Simulation summary

## Mn₂RbCs₃Cl₈ [P-3m1, no. 164]
HSE06 results
computed band gap: 5.31 eV

## ZrNbO4 [C2/m]
r2SCAN results
quadrupole coupling size (Nb): 76.7 MHz
highest NQR line (Nb): 12.1 MHz